crystal, space group, method, volume [Å³ per atom]
ordered Ta0.5Nb0.5Ir3, "Fm-3m, #225", DFT-r2SCAN, 14.8
GaNbMoO7, "P-1, #2", r2SCAN+rVV10, 11.4
MgAl2TiO6, "P21, #4", DFT-r2SCAN, 9.9
Y3MnO6, "Cmc21, #36", r2SCAN+U, 13.3